an interstitial O2 molecule in amorphous In-Ga-Zn oxide (In:Ga:Zn = 2:1:2), at a site beside a void where it rests at charge 0 as a triplet O2 molecule, with O bonded to In at 2.57 Å, and O bonded to no metal | HSE06 (relaxed in HSE06) (remark: a learned potential made the glass; not checked against measurements, and a related check on crystals missed; one site in one model) | effective correlation energy U: 0.46 eV
a free-standing (010) film of 4 cation layers cut from polar orthorhombic (Pca21) HfO2, polar axis c, with 2 H2O taken up on each face per 26 Å² cell | PBEsol on r²SCAN+rVV10 geometries (remark: not checked against measurements) | E − E_ref (ref.: bulk monoclinic P21/c with isolated H2O at 0 K): -22.2 meV per cation | E(parent bulk) − E(monoclinic P21/c bulk): 60.0 meV per cation
reaction AlCpI* → Al(Cp)* + I* on Al-terminated Al3Ti(110) | RPBE//rev-vdW-DF2 (remark: this method puts whole depositions too far uphill) | reaction energy for separately adsorbed reactants and products: -0.12 eV
the gas-phase dissociative electron attachment e⁻ + HO2 → OH + O⁻, parent molecule: hydroperoxyl radical | CCSD(T)//ωB97X-D3(BJ) (remark: not checked against measurements) | thermochemical threshold at 0 K: 1.31 eV
single Cu adatom at an A-type step on Cu(111) with Al in every other edge site | transition-state theory on PBEsol with r²SCAN+rVV10's prefactor (remark: the same calculation in r2SCAN+rVV10 missed its lab check on barriers; the added element's arrangement is assumed) | per-path rate constant for interlayer hopping down the step at 25 °C: 79000 s⁻¹ | per-path rate constant for interlayer hopping down the step at 100 °C: 2.5e+06 s⁻¹ | per-path rate constant for interlayer hopping down the step at 250 °C: 1.3e+08 s⁻¹ | per-path rate constant for interlayer hopping down the step at 400 °C: 1.1e+09 s⁻¹
t-Hf0.5Zr0.5O2:Ba (P42/nmc) with 6.25% Ba on the cation sublattice and 3.12% charge-compensating V_O on the O sublattice, lattice-matched to the polar phase's (001) plane under -2% biaxial strain, own minimum-energy orientation, cation disorder from a single Hf15Zr15Ba2O62 SQS | DFT-LDA (remark: not checked against measurements; the tetragonal cell is distorted, and is tetragonal only on average) | ε∞ (mean): 5.27
intermediate in the gas-phase exchange of ligands between SnCl2 and Al(CH3)3 to give Sn(CH3)Cl and Al(CH3)2Cl, 2S+1 = 1, both reactant-side and product-side bonds present | PW6B95-D3(BJ)//ωB97X-D3(BJ) (remark: not checked against measurements) | H(298 K) − ΣH(free reactants, 298 K): -86.4 kJ mol⁻¹
α-cristobalite SiO2(101) with 4.9 Si-H per nm², surface Si atom (bonded to 4 O; 1.0 Å below the surface's top heavy atom; one of 4 alike) | HSE06 ΔSCF on r²SCAN+rVV10 geometries (remark: its lab check passed, but had no case like this) | Si 2p3/2 binding energy (referenced to the vacuum level, calibrated to one measured line): 108.38 eV | XPS chemical shift of Si 2p3/2 from the substrate component: 0.02 eV